Computed values

DFT-PBEsol predicts that the (100) surface of TiNi5Cu2 (I4/mmm) (9.0 Å film) has an E<sub>surf</sub> of 2.46 J/m^2.

DFT-HSE06 predicts that tetragonal MgBePo<sub>2</sub> (P-4m2) has a cell volume per atom of 30.5 Å^3/atom.

DFT-PBEsol predicts that the point defect As<sub>O</sub> (site 2 of 2) in monoclinic Ag<sub>3</sub>Cd<sub>2</sub>BiO<sub>6</sub> (C2/m) (1 in 18) (remark: doubtful: the average over energy may be far from the value at the Fermi level itself, and can even change the other way) has an electronic DOS in a window of about ±0.4 eV centered on the Fermi energy of 0.181 states/eV per atom.

HSEsol predicts that the (100) surface of SrCaCr2O8 (I-4m2) (11.1 Å film) (remark: doubtful: it includes the strain energy of another functional's geometry) has an E<sub>surf</sub> of 0.30 J/m^2.

r²SCAN+rVV10 gives a neutral Mo vacancy (next to 5 Se and 1 Te) in TaMo3Se7Te (Cm) (24-atom cell) an electronic DOS in a window of about ±0.4 eV centered on the Fermi energy of 0.409 states/eV per atom.

DFT-r2SCAN gives the point defect Ni<sub>Pd</sub> (13-fold site) in hexagonal Pd<sub>2</sub>Bi (P-62m) (1 in 18) a cell parameter a of 7.683 angstrom, a cell parameter along the c axis of 3.292 angstrom, a doped-site bond distance d<sub>avg</sub>, averaged over the 13 nearest neighbours of 3.027 angstrom and a volumetric strain based on volume per atom of -0.586 %.

TASK predicts that tetragonal MgLa<sub>2</sub>Al (P4/mmm) has an electronic DOS in a window of about ±0.2 eV centered on the Fermi energy of 0.588 states/eV per atom and a mean magnitude of the group velocity on the Fermi surface of 3.109 10⁵ m/s.

r²SCAN+rVV10 predicts that a two-dimensional crystal of hexagonal KPb<sub>2</sub>C<sub>2</sub>O<sub>6</sub>F (P6<sub>3</sub>/mmc) (2 layers) has an orientationally averaged effective hole mass (harmonic average) of 1.916 m_e.

MACE-MPA-0 (machine-learned potential) gives the neutral point defect v<sub>Al</sub> in trigonal Sr<sub>3</sub>ZrAl<sub>2</sub>O<sub>9</sub> (P-3m1) (45-atom cell, from the pure elements) a defect formation energy of 11.90 eV.

DFT-r2SCAN predicts that the neutral point defect Tl<sub>i</sub> in monoclinic TlGe<sub>3</sub>SbTe<sub>5</sub> (Cm) (30-atom cell) has a calculated electronic gap between occupied and empty levels of 0.000 eV.

DFT-PBEsol predicts that monoclinic KEuPdO<sub>3</sub>(100) surface (C2/m) (18.9 Å film) has an E<sub>surf</sub> of 0.60 J/m^2.

r²SCAN+SOC predicts that RhIr2Te6 (C2/m) (remark: doubtful: it includes the strain energy of another functional's geometry) has a heat of formation of -0.37 eV per atom.

HISS predicts that a (110) film of MoO2 (about 10 Å thick, with S for the outermost O) has a calculated E<sub>g</sub> of 0.00 eV.

DFT-HSE06 gives the point defect Mn<sub>Cr</sub> (next to 8 Au and 4 Cr) in orthorhombic Cr<sub>3</sub>Au<sub>5</sub> (Cmmm) (1 in 12) (remark: not the ground state) an electronic DOS in a window of about ±0.4 eV centered on the Fermi energy of 0.293 states/eV per atom, a spin polarization P close to the Fermi level of 8.22 %, a total magnetization of the cell of 54.22 μB and a maximum local spin moment of 4.495 μB.

AM05 predicts that the neutral point defect v<sub>Ge</sub> in tetragonal BaMg<sub>4</sub>Ge<sub>2</sub>Si (P4/mmm) (32-atom cell, from the pure elements) (remark: doubtful: it includes the strain energy of another functional's geometry) has a defect formation energy of 1.81 eV.

DFT-r2SCAN predicts that the neutral point defect v<sub>Hf</sub> (next to 4 C and 2 N) in rhombohedral Hf<sub>8</sub>C<sub>5</sub>N<sub>3</sub> (R-3m) (32-atom cell, from the pure elements) has a defect formation energy of 6.52 eV.